DFT results

ScFeCl6, 2D sheet / GGA-PBE (remark: doubtful: the cell and its end members may not have kept one structure) / energy of mixing from ScCl3 and FeCl3 as such sheets: 7.377 meV/atom